r²SCAN gives La₈Au₂In (C2/m, #12) a resistivity–mean free path product along the worst axis of 37.5 ×10⁻¹⁶ Ω m² and a spin polarization of the current of 19 %. r²SCAN gives LaScPt₂ (Amm2, #38) a PDOS(E_F) of lanthanum 5d orbitals per eV per atom of La of 0.64, a PDOS(E_F) of lanthanum 4f orbitals per eV per atom of La of 0.088, a PDOS(E_F) of scandium 3d orbitals per eV per atom of Sc of 0.92 and a PDOS(E_F) of platinum 5d orbitals per eV per atom of Pt of 0.11.